Calculated properties

At the DFT-r2SCAN level, an O atom (bonded to 2 Ga and 1 Zn; 2.89 Å from the defect) at an O vacancy (charge 0; the missing O was bonded to 2 Ga and 1 Zn; nearest metals Zn at 1.6 Å, Ga at 1.6 Å, Ga at 2.7 Å, Zn at 3.7 Å and Ga at 3.7 Å) in amorphous gallium zinc oxide with an atomic Ga:Zn ratio of 1:1 (remark: such values missed their lab check; a learned potential made the glass) shows a ¹⁷O quadrupole coupling constant (C_Q) of 5.60 MHz and a quadrupolar asymmetry parameter ηQ of 0.41.